an unsupported (001) thin film of brookite-phase TiO<sub>2</sub> with 3 cation layers (hkl relative to a 9.2 Å × 5.4 Å × 5.1 Å cell, unpassivated) was studied in HSE06 on r2SCAN+rVV10 geometries (remark: not checked against measurements; it may have no barrier to the lower form; these methods wrongly put other TiO2 phases below rutile; only metastable), where its energy relative to the bulk rutile (P42/mnm) phase equals 575.5 meV per cation.